Calculated properties

cubic Y2O3, pair made of Ge replacing Y and F replacing O, charge -2, on the Y site with 6 O at 2.25 to 2.33 Å | r2SCAN (remark: such values missed their lab check, which had only other elements) | initial-state Y 3d core-level binding energy shift relative to the pristine crystal for an atom 2.4 Å from the defect center: -0.39 eV | Y 3d binding energy shift from the defect-free crystal in the initial-state approximation, for one atom 2.7 Å from the defect centre (lower value of 2 site types at this distance): -0.41 eV | Y 3d BE shift vs. defect-free bulk in the initial-state approximation (single atom 2.7 Å from the defect centre, higher-valued of 2 environments at this distance): -0.23 eV | initial-state Y 3d core-level binding energy shift relative to the pristine crystal for an atom 3.6 Å from the defect center: -0.58 eV | initial-state Y 3d core-level binding energy shift relative to the pristine crystal for an atom 3.9 Å from the defect center: -0.53 eV | Y 3d binding energy shift from the defect-free crystal in the initial-state approximation, for one atom 4.5 Å from the defect centre (lower value of 2 site types at this distance): -0.77 eV